With optB88-vdW//r2SCAN+rVV10, we obtain for the reaction MoCp2H2 → C10H11Mo* + H* (by C-H scission; MoCp2H2 = bis(cyclopentadienyl)dihydridomolybdenum) on clean Cu(111) surface (cell footprint 0.88 nm²) (remark: not checked against measurements) a ΔE_r for forming the adsorbed products from the non-interacting reactants of -1.09 eV. With rev-vdW-DF2//r2SCAN+rVV10, we obtain for the surface obtained by adsorbing 1.5 HF per nm² on the bare (111) face of bixbyite-structured Y2O3 (simulation cell with a 1.94 nm² cross-section parallel to the surface) a ΔV_vac relative to the unmodified surface, referenced to the bulk-like potential in the slab interior of -0.34 eV. Calculations on Cl substituting for Ni at the Σ3 (112)[1-10] symmetric tilt grain boundary in CsCl-type NiAl (2.49 solute atoms per nm²) with r²SCAN (remark: the solute changed the boundary's structure) yield a shortest Cl–Ni interatomic distance of 2.15 Å, a shortest Cl–Al interatomic distance of 2.29 Å, a QTAIM (Bader) atomic charge of the Cl solute of -1.00 e and a GB expansion along the plane normal, referenced to the clean GB of 0.22 Å. Calculations on intact adsorbed AlMe2(OiPr) on OH-terminated amorphous SiO2 (4.1 OH nm⁻²) (coverage = 0.69/nm2) with r2SCAN on r2SCAN+rVV10 geometries (remark: one small patch, and a learned potential made the glass; the surface is metastable, as it has a lower form; at best metastable, as a reacted form is lower) yield a vacuum level with the adsorbate relative to that of the adsorbate-free surface of -0.70 eV. With GGA-PBEsol, we obtain for Al lattice sites left vacant at random in Al2Ca [Fd-3m, cubic] (concentration 9% on the aluminum sublattice, 5.9 per 100 sites overall) a D_calc of 2.37 g/cc and a relative volume difference from the pristine crystal with the same number of sites (uncertain by 0.5 percentage points or more) of -0.3 %. With LAK on r2SCAN geometries, we obtain for an O atom (bonded to 1 Ga and 2 Zn; 2.77 Å from the defect) at an O vacancy holding one H (charge +1; as H on metal; the missing O was bonded to 2 In and 2 Zn; nearest metals Zn at 1.9 Å, In at 2.1 Å, In at 2.9 Å, Zn at 3.1 Å and Ga at 3.1 Å) in amorphous In-Ga-Zn-O (In:Ga:Zn = 3:1:2) (remark: such values missed their lab check; a learned potential made the glass) an oxygen-17 quadrupolar coupling C_Q of -4.35 MHz. Calculations on gaseous Pt(SiH2CH3)(CH3)2Cp with ωB97X-D3(BJ) yield a permanent electric dipole moment (μ) of 1.79 D. With LAK on r2SCAN geometries, we obtain for the F-43m GaAs host with beryllium incorporated at 3.12% of the gallium lattice positions (6.9×10²⁰ cm⁻³) (periodic neutral impurities, r2SCAN lattice of the undoped host, spin-orbit coupling neglected) (remark: the same calculation in HSE06 missed its lab check) an optical bandgap increase with E_F lowered rigidly in the undoped host bands to give the same hole count of 0.415 eV, an optical hole mass with E_F shifted rigidly in the undoped host bands to give the same hole count of 0.426 m_e and an unscreened plasma frequency ħω_p (rigid-band model of the undoped host, same hole density) of 1.49 eV.